Simulation summary

According to GGA-PBEsol, tetragonal In2Al3P5 [I-4m2, tetragonal] (remark: doubtful) has an average electron effective mass of 0.33 m₀. At the evGW0@r2SCAN level, trigonal TiAs2O6Br2 [P-3, trigonal] (remark: doubtful: the cells may differ in a second way, such as a distortion that only some of them made, so their differences needn't come from the stated change) shows a calculated bandgap of 4.35 eV. At the GGA-PBEsol level, MgSc2In [Fm-3m] shows a cell volume per atom of 21.7 Å^3/atom. At the r2SCAN+D4 level, orthorhombic MgCd2ZnO4 [Amm2, orthorhombic] (remark: doubtful: it includes the strain energy of another functional's geometry) shows a formation energy of -1.74 eV per atom. At the GGA-PBEsol level, orthorhombic Sn3SiGe4 [Amm2, orthorhombic] (+1% (100) biaxial strain) shows a lowest optical phonon frequency at Γ (imaginary shown as negative) of 40.53 cm⁻¹. According to PET-OMat-S (machine-learned potential), orthorhombic Cd2AlPN4 [Pmn2_1, orthorhombic] has a cell volume per atom of 12.4 Å^3/atom. At the GGA-PBEsol level, monoclinic Si4Ge3Sn [Cm, monoclinic] (-3% (001) biaxial strain) shows a cell volume per atom of 22.3 Å^3/atom. At the LDA level, monoclinic BaSrGe4As4 [P2/m, monoclinic] shows a cell volume per atom of 23.4 Å^3/atom. At the HSE level, rhombohedral AuAgCl6 [R-3, rhombohedral] (-1.5% biaxial strain in (0001), no Poisson relaxation) shows a calculated lowest direct band-gap energy E_dir of 1.576 eV. According to GGA-PBEsol, Ti3MoCuNi [I4/mmm] (+2% biaxial strain in the (110) plane, other dimensions held) has a calculated bandgap of 0.00 eV. At the GGA-PBEsol level, Si5C2Ge2Sn [R3m] shows a cell volume per atom of 17.1 Å^3/atom. At the GGA-PBEsol level, half-Heusler ScPdBi [F-43m] shows a longitudinal wave velocity of the polycrystalline aggregate of 4.123 km s⁻¹, a transverse wave speed cT in a polycrystalline solid of 2.138 km s⁻¹ and a Debye temperature from elastic wave velocities of 253.9 K.